First-principles data

We ran DFT-PBEsol on KReF6 (Fm-3m, #225) (uniaxial [110] strain of +1%) and found that its calculated Eg is 0.00 eV.
When V2IrRh (Cmmm, #65) (+3.6% [100]/[001] shear strain) is calculated with HISS, the calculated Eg is 0.00 eV.